First-principles data

α-quartz-type ferric phosphate (P3121), start: r²SCAN / spin-polarised G0W0 from r2SCAN (with r2SCAN+U's spin-orbit coupling added) / r2SCAN+G0W0 band gap with SOC 4.50 eV / CBM spin splitting (G0W0+SOC, r²SCAN starting point) 0.00 eV / position of the lowest empty d state relative to the CBM from r²SCAN-based G₀W₀ with spin-orbit coupling 0.00 eV